Formula; Space group; Theory; Remark; Formation energy [eV per atom]
VWN2; P-3m1; DFT (PBEsol); -; -0.86
Ta2NbGe6; C222; DFT (r2SCAN); doubtful: it includes the strain energy of another functional's geometry; -0.25